formula	system	theory	remark	activation energy from the adsorbed state [eV]	TS energy relative to separated reactants [eV]
H/Si(110) (1 H on each first-layer Si)	reaction Si-H* + Si3H8 → Si-SiH3* + SiH3(SiH3), 1.25 nm² cell	ωB97M-V//r²SCAN+rVV10	r2SCAN+rVV10 missed its lab check on barriers	2.79	2.35